DFT results

According to HSE06, the O_{i}–Pt_{Si} center in Si (charge -1, spin 1/2, about Cs symmetry, nucleus: Si with 1 Pt at 2.34 Å and 3 Si at 2.34 to 2.36 Å, 2.34 Å from the atom with the most spin, mean of 2 alike) (remark: sensitive to the k-mesh; rough, as it's sensitive to the k-mesh; the isotropic part lacks core polarization) has an isotropic ²⁹Si hyperfine parameter A_iso of -102 MHz and a b(²⁹Si) (A∥ = a + 2b) of -16.4 MHz.